First-principles data

PET-OMAD-S (machine-learned potential) run on Ga4P2AsSb (P-42m) finished: Hill shear modulus = 38.68 GPa, E_Hill = 97.08 GPa, elastic constant C11 = 101.2 GPa, elastic constant C12 = 48.65 GPa, elastic constant C13 = 48.19 GPa, elastic constant C33 = 101.7 GPa
PET-OMat-S (machine-learned potential) run on KNaCaSn (F-43m, cubic) finished: Hill shear modulus = 13.91 GPa, E_Hill = 33.79 GPa, elastic constant C11 = 35.71 GPa, elastic constant C12 = 11.71 GPa, elastic constant C44 = 15.36 GPa, polycrystalline Poisson's ratio ν (Hill average) = 0.214
GGA-PBEsol run on Mg2Au4Se5S3 (P1, triclinic) finished: Hill shear modulus = 24.67 GPa, E_Hill = 65.49 GPa, maximum zone-centre vibrational frequency of the computational cell = 350.0 cm⁻¹, ΔH_mix relative to MgAu2Se4 (I41/a) and MgAu2S4 (I41/a) = 3.843 meV/atom, polycrystalline Poisson's ratio ν (Hill average) = 0.327, speed of sound (longitudinal, polycrystalline) = 3.544 km s⁻¹
EAM (force field) run on FeCo2Ni5 (P2/m, monoclinic) finished: Hill shear modulus = 71.95 GPa, E_Hill = 189.2 GPa, maximum zone-centre vibrational frequency of the computational cell = 315.8 cm⁻¹, ΔH_mix relative to Co3Ni5 (P2/m) and Fe3Ni5 (P2/m) = -2.081 meV/atom, polycrystalline Poisson's ratio ν (Hill average) = 0.315, speed of sound (longitudinal, polycrystalline) = 5.508 km s⁻¹
PET-OMAD-S+D3(BJ) (machine-learned potential) run on HfPt3S3Se5 (Pm, monoclinic) (remark: doubtful: it relaxed to a cell whose proportions differ from the given one's by over 8%) finished: Hill shear modulus = 26.85 GPa, E_Hill = 70.23 GPa, polycrystalline Poisson's ratio ν (Hill average) = 0.308
SevenNet-0+D3(BJ) (machine-learned potential) run on Zn5Se3Te2 (Imm2, orthorhombic) finished: Hill shear modulus = 16.07 GPa, E_Hill = 44.12 GPa, polycrystalline Poisson's ratio ν (Hill average) = 0.373, speed of sound (longitudinal, polycrystalline) = 3.805 km s⁻¹, vt (polycrystal) = 1.713 km s⁻¹, elastic Debye temperature θD = 197.2 K
MACE-MPA-0 (machine-learned potential) run on MnIr8 (I4/mmm, tetragonal) finished: Hill shear modulus = 201.8 GPa, E_Hill = 508.8 GPa, elastic constant C11 = 637.2 GPa, elastic constant C12 = 183.6 GPa, elastic constant C13 = 242.5 GPa, elastic constant C33 = 578.4 GPa
MACE-MPA-0 (machine-learned potential) run on ZnIn2SnN4 (I-4, tetragonal) finished: Hill shear modulus = 55.88 GPa, E_Hill = 146.7 GPa, elastic constant C11 = 172.7 GPa, elastic constant C12 = 111.0 GPa, elastic constant C13 = 108.8 GPa, elastic constant C33 = 172.4 GPa
GGA-PBEsol run on Rb2PdSSe (Imm2, orthorhombic) finished: Hill shear modulus = 15.52 GPa, E_Hill = 40.14 GPa, polycrystalline Poisson's ratio ν (Hill average) = 0.293, speed of sound (longitudinal, polycrystalline) = 3.340 km s⁻¹, vt (polycrystal) = 1.806 km s⁻¹
SevenNet-0 (machine-learned potential) run on Sr5S4Se (C2/m, monoclinic) finished: Hill shear modulus = 25.85 GPa, E_Hill = 65.62 GPa, polycrystalline Poisson's ratio ν (Hill average) = 0.269, speed of sound (longitudinal, polycrystalline) = 4.671 km s⁻¹, vt (polycrystal) = 2.624 km s⁻¹, elastic Debye temperature θD = 284.5 K
SOGGA run on Cd2Sn2BiAs3 (C2, monoclinic) finished: Hill shear modulus = 19.36 GPa, E_Hill = 51.12 GPa, polycrystalline Poisson's ratio ν (Hill average) = 0.320, speed of sound (longitudinal, polycrystalline) = 3.417 km s⁻¹, vt (polycrystal) = 1.758 km s⁻¹, elastic Debye temperature θD = 189.3 K
GGA-PBEsol run on HfZrN2O (I4mm, tetragonal) finished: Hill shear modulus = 40.79 GPa, E_Hill = 112.8 GPa, elastic constant C11 = 197.4 GPa, elastic constant C12 = 136.1 GPa, elastic constant C13 = 129.4 GPa
PET-OMat-S (machine-learned potential) run on Mn4CN (Fdd2, orthorhombic) finished: Hill shear modulus = 92.09 GPa, E_Hill = 225.7 GPa, maximum zone-centre vibrational frequency of the computational cell = 673.8 cm⁻¹, ΔH_mix relative to Mn2N (Pnnm) and Mn2C (Pnnm) = 1.138 meV/atom, polycrystalline Poisson's ratio ν (Hill average) = 0.226, speed of sound (longitudinal, polycrystalline) = 6.112 km s⁻¹
PET-OMat-S (machine-learned potential) run on HfRuPdGa (I-4m2) finished: Hill shear modulus = 59.82 GPa, E_Hill = 161.1 GPa, elastic constant C11 = 221.2 GPa, elastic constant C12 = 143.1 GPa, elastic constant C13 = 156.5 GPa, elastic constant C33 = 221.1 GPa
HSE06 hybrid DFT run on LaAu4In (F-43m, cubic) finished: Hill shear modulus = 29.19 GPa, E_Hill = 80.15 GPa, elastic constant C11 = 127.0 GPa, elastic constant C12 = 94.39 GPa, elastic constant C44 = 43.08 GPa, polycrystalline Poisson's ratio ν (Hill average) = 0.373
GGA-PBEsol run on Ga2AsBi (I-42d) finished: Hill shear modulus = 30.17 GPa, E_Hill = 76.11 GPa, elastic constant C11 = 81.50 GPa, elastic constant C12 = 38.37 GPa, elastic constant C13 = 39.58 GPa, elastic constant C33 = 80.02 GPa